Relaxed structures from a DFT study of the aqueous cleavage of the Si-O bond of Si(OSiH3)2Cl-OSiH3 (a cluster model of SiO2) by acid hydrolysis with H3O⁺; 3 further explicit waters

They can include metastable forms and fragments. Learned potentials proposed many of the starting structures.

The reactants' complex (1 Cl, 18 H, 7 O and 4 Si atoms, charge +1, singlet), relaxed in B3LYP-D4 in a continuum of water:
30
pbc="F F F"
Si 3.18 0.512 -0.692
O 1.65 0.662 -0.032
Si 0.739 0.178 1.211
Cl 1.799 0.439 2.961
O 0.368 -1.385 1.048
Si -0.298 -2.68 1.872
O -0.613 1.06 1.277
Si -1.179 2.6 1.602
O 0.654 -1.939 -1.859
O -1.324 -0.324 -2.172
O -2.679 -0.643 -0.009
O -0.26 2.002 -1.874
H 3.629 -0.891 -0.555
H 4.094 1.422 0.033
H 3.063 0.903 -2.111
H -1.42 -2.196 2.705
H 0.753 -3.286 2.718
H -0.763 -3.634 0.846
H -1.355 2.734 3.064
H -0.199 3.589 1.104
H -2.474 2.726 0.902
H 0.499 -2.846 -2.167
H -0.552 -0.992 -2.095
H -1.911 -0.452 -1.342
H -0.915 0.613 -2.105
H 0.717 -2.002 -0.889
H -2.221 -0.052 0.616
H -3.595 -0.326 -0.041
H 0.087 2.404 -2.686
H 0.522 1.806 -1.328

The products' complex (1 Cl, 18 H, 7 O and 4 Si atoms, charge +1, singlet), relaxed in B3LYP-D4 in a continuum of water:
30
pbc="F F F"
Si 2.71 -2.001 -0.366
O 1.4 -1.247 -1.03
Si 0.59 -0.148 -1.874
Cl 1.137 -0.284 -3.864
O -0.993 -0.413 -1.791
Si -2.307 -1.369 -1.495
O -0.29 0.116 1.692
Si -0.261 -1.378 2.431
O -2.248 1.427 0.748
O 0.935 1.37 -1.399
O -1.235 2.983 -0.905
O 1.874 1.588 1.097
H 2.986 -1.392 0.955
H 3.879 -1.827 -1.259
H 2.389 -3.436 -0.212
H -3.518 -0.546 -1.7
H -2.3 -2.513 -2.437
H -2.253 -1.866 -0.102
H -1.657 -1.655 2.831
H 0.631 -1.331 3.614
H 0.215 -2.423 1.497
H -0.438 2.487 -1.215
H -2.675 1.93 1.464
H 0.549 0.629 1.545
H -1.467 0.889 1.157
H 1.361 1.496 -0.506
H -1.848 2.116 0.036
H -1.794 3.108 -1.689
H 1.879 2.479 1.483
H 2.747 1.21 1.294

An intermediate (1 Cl, 18 H, 7 O and 4 Si atoms, charge +1, singlet), relaxed in B3LYP-D4 in a continuum of water:
30
pbc="F F F"
Si -0.692 3.627 2.057
O -0.965 2.191 1.284
Si -0.263 1.004 0.428
Cl 1.805 2.005 0.539
O -0.224 0.929 -1.193
Si 0.742 1.09 -2.522
O 0.264 -0.33 1.259
Si 1.235 -0.53 2.61
O 2.06 -2.798 -1.565
O -2.166 -1.81 -1.476
O -2.009 0.223 0.272
O -0.049 -2.594 -0.184
H -0.219 4.651 1.099
H -1.997 4.042 2.622
H 0.289 3.456 3.151
H 1.124 2.505 -2.726
H -0.059 0.618 -3.675
H 1.954 0.248 -2.386
H 0.746 -1.765 3.264
H 2.646 -0.704 2.207
H 1.077 0.63 3.51
H 1.972 -3.41 -2.314
H 2.32 -1.948 -1.959
H 0.064 -1.787 0.393
H -2.049 -1.547 -2.404
H -2.951 -2.383 -1.457
H -2.469 -0.014 1.095
H -2.132 -0.525 -0.378
H 0.799 -2.673 -0.784
H -0.855 -2.401 -0.767

An intermediate (1 Cl, 18 H, 7 O and 4 Si atoms, charge +1, singlet), relaxed in B3LYP-D4 in a continuum of water:
30
pbc="F F F"
Si -1.944 -2.715 -1.285
O -1.15 -1.292 -0.98
Si -0.623 -0.312 0.212
Cl -1.426 -1.647 1.841
O -1.444 0.994 0.718
Si -2.469 1.554 1.888
O 0.124 0.727 -1.157
Si 0.264 0.257 -2.794
O 1.305 2.902 -0.437
O 2.94 0.754 0.176
O 1.731 -1.84 2.822
O 0.952 -0.517 0.8
H -1.967 -2.85 -2.759
H -3.327 -2.656 -0.762
H -1.212 -3.853 -0.687
H -2.701 2.984 1.583
H -1.849 1.425 3.227
H -3.754 0.82 1.846
H -1.071 0.197 -3.413
H 1.07 1.346 -3.387
H 0.98 -1.029 -2.866
H 1.441 3.57 -1.129
H 2.596 1.645 -0.065
H 0.899 3.373 0.31
H 1.128 -2.546 3.105
H 3.373 0.408 -0.622
H 2.568 -2.289 2.617
H 1.198 -1.087 1.625
H 1.853 0.043 0.466
H 0.515 1.633 -0.892

An intermediate (1 Cl, 18 H, 7 O and 4 Si atoms, charge +1, singlet), relaxed in B3LYP-D4 in a continuum of water:
30
pbc="F F F"
Si -1.987 -1.211 1.676
O -1.027 -0.906 0.296
Si 0.652 -0.068 0.299
Cl 2.608 1.044 0.342
O 1.199 -1.23 -0.693
Si 2.502 -1.735 -1.576
O 0.597 -0.227 1.921
Si 1.401 0.12 3.329
O 0.867 3.498 -1.097
O -0.111 1.266 -0.415
O -2.344 1.261 -1.429
O -2.036 -1.422 -2.016
H -2.209 0.055 2.396
H -1.343 -2.234 2.519
H -3.249 -1.724 1.101
H 3.645 -2.035 -0.685
H 2.076 -2.969 -2.275
H 2.885 -0.706 -2.57
H 1.542 1.583 3.495
H 0.56 -0.432 4.415
H 2.729 -0.533 3.336
H -1.399 -1.198 -0.609
H 1.787 3.646 -0.823
H 0.362 4.222 -0.689
H -1.121 1.264 -0.852
H 0.357 2.159 -0.652
H -2.381 1.907 -2.154
H -2.423 0.372 -1.846
H -2.747 -2.083 -2.051
H -1.394 -1.685 -2.696
